Calculated properties

Calculations on the reaction SiH3Cl(g) → SiH2Cl* + H* (dissociative adsorption) at the two atoms of one dimer (bare Si and bare Si) on otherwise Cl-covered Si(001)-2×1 (2.36 nm² cell) with RPBE//r2SCAN+rVV10 (remark: r2SCAN+rVV10 missed its lab check on barriers) yield an activation energy from the adsorbed state of 0.18 eV, a ΔE<sub>TS</sub> (vs. separated reactants) of 0.15 eV and a reverse activation barrier E<sub>a</sub>,r of 1.76 eV.

With HSE06-D3(BJ)//r2SCAN+rVV10 with a ωB97M-V cluster correction, we obtain for the reaction O-MoCl4* + H2S → O-MoCl3(SH)* + HCl (co-reactant's ligand exchange; following O-H* + MoCl5 → O-MoCl4* + HCl; the grafted Mo is bonded to one O of the surface) on OH-terminated α-cristobalite SiO<sub>2</sub>(101), 4.9 single SiOH/nm² (in-plane supercell area 1.63 nm²) (remark: r2SCAN+rVV10 missed its lab check on barriers) an activation energy from the adsorbed state of 0.72 eV, an energy of the transition state above the separated reactants of 0.06 eV, a barrier for the back reaction of the adsorbed products of 0.46 eV and an energetic span δE, max(E<sub>j</sub> − E<sub>i</sub>) with state j after state i, desorption included of 0.74 eV.